First-principles data

## CuSn2 in Fm-3m, on the lattice of IrSn2
vdW-DF-cx results
remark: without LO-TO splitting
highest Γ-point phonon frequency: 139 cm⁻¹

## Mg3CdO4 in P3m1
DFT (PBEsol) results
remark: without LO-TO splitting
highest Γ-point phonon frequency: 636 cm⁻¹

## CsAcSe$_2$ in P6$_3$/mmc, no. 194
DFT-LDA results
remark: without LO-TO splitting
highest Γ-point phonon frequency: 167 cm⁻¹

## Zr$_2$Ta$_2$SiGe in Imma, no. 74
hybrid DFT (HSE06) results
remark: without LO-TO splitting
highest Γ-point phonon frequency: 352 cm⁻¹

## Ba5Ta4O15 in P-3m1, +1.6% uniaxial strain along [1-100]
DFT (r2SCAN) results
remark: without LO-TO splitting
highest Γ-point phonon frequency: 859 cm⁻¹

## barium diphosphate in C2/m, no. 12
DFT (PBEsol) results
remark: without LO-TO splitting
highest Γ-point phonon frequency: 1061 cm⁻¹

## Ba$_2$GaNbO$_6$ in Fm-3m, no. 225, +3% biaxial strain in the (111) plane
DFT (PBEsol) results
remark: without LO-TO splitting
highest Γ-point phonon frequency: 719 cm⁻¹

## ZrTiPt2Si2 in P-4m2, -0.8% biaxial strain in the (100) plane
DFT (r2SCAN) results
remark: without LO-TO splitting
highest Γ-point phonon frequency: 363 cm⁻¹